First-principles data

Crystal & Case & Functional & Remark & Additional s electron count in the atom's sphere compared with its defect-free value \\
\hline
amorphous Ga2O3 & Ga atom (with a share of the trapped electrons; neighbours O at 1.88, 1.92 and 2.06 Å; nearest metal Ga at 2.54 Å; 1.38 Å from the defect) at an O vacancy holding one H (charge -1; as H on metal; the missing O was bonded to 3 Ga; nearest metals Ga at 1.4 Å, Ga at 1.5 Å, Ga at 2.6 Å, Ga at 2.8 Å and Ga at 3.4 Å) & r²SCAN & a learned potential made the glass; the structure isn't a minimum in HSE06; metals trap two of the electrons & 0.12 \\
amorphous ternary oxide containing gallium and zinc in a mole ratio of 2 to 1 & Ga atom (with a share of the trapped electrons; neighbours O at 1.87, 1.89 and 1.94 Å; nearest metal Ga at 2.67 Å; 1.43 Å from the defect) at an O vacancy (charge 0; the missing O was bonded to 2 Ga and 1 Zn; nearest metals Ga at 1.4 Å, Ga at 1.7 Å, Zn at 2.1 Å, Ga at 3.5 Å and Ga at 3.8 Å) & r²SCAN & a learned potential made the glass & 0.07 \\